DFT results

We ran PBEsol on LaPdZn2Si (space group I4mm, No. 107) and found that its resistivity times mean free path, ρλ (in the basal plane) is 12.19 10⁻¹⁶ Ω m², its resistivity times mean free path, ρλ (along c) is 14.09 10⁻¹⁶ Ω m², its Poisson's ratio (Hill average) is 0.321, its longitudinal speed of sound in a polycrystal is 4.596 km/s, its transverse speed of sound in a polycrystal is 2.358 km/s and its elastic Debye temperature is 297.5 K.
When CdCu (space group P4/mmm) is calculated with AM05 (remark: without LO-TO splitting), the top optical phonon is 172 cm⁻¹.
We ran HSE06+D3(BJ) on AcF2I (space group P-3m1, No. 164) (uniaxial strain ∥ [1-100]: -0.8%) and found that its lowest optical phonon at the zone centre (negative if imaginary) is 36.14 cm⁻¹.
We ran WC on AgAlTe2 (space group P42/m, No. 84) (remark: without LO-TO splitting) and found that its top optical phonon is 364 cm⁻¹.